DFT results

When amorphous YSiAlTiON (17 at.% Y, 13.9 at.% Si, 5.4 at.% Al, 2.3 at.% Ti, 51.5 at.% O and 9.8 at.% N) is calculated with r²SCAN (remark: a learned potential made the glass), the form. energy is -3.037 eV/atom.